Compound; Symmetry; System; Theory; Mean atomic volume [A^3/atom]
Pb2BeSTe2; I4/mmm, no. 139; at p = 4.5 GPa; r²SCAN; 27.2